C(OH)(NH2) insertion into H3Si-PH2
functional: OrbMol (a learned potential, on PBE0 structures)
complex binding energy: 17.48 kJ mol⁻¹
barrier to insertion: 50.42 kJ mol⁻¹
reaction energy ΔE: -89.44 kJ mol⁻¹

O–Si(IV)–O migration pathway of carbon at the interface between Si(001) and SiO2 (structure B strained by +4.0%, around site 1, Si–O–Si bridges of 123° and 150°)
functional: PET-MAD (a learned potential)
E_form vs. the atom in crystalline Si: 3.13 eV
site energy difference (final site minus initial site): -0.833 eV

Pt diffusion in amorphous SiO2 via the O–Si⁴⁺–O pathway (model F, site 46, ∠Si–O–Si = 125°, 122°)
functional: HSE06 (VASP, on relaxed structures, arrangements: 3)
E_form vs. the atom in crystalline Si: 3.49 eV
site energy difference (final site minus initial site): 0.395 eV

boron diffusion via the Si⁰–Si²⁺–O pathway at a rough SiO2/Si(001) interface (entry 60: d(Si–Si) = 2.47 Å, ∠Si–O–Si = 171°)
functional: PET-MAD (a learned potential)
site energy difference (final site minus initial site): -0.912 eV
hopping barrier: 1.20 eV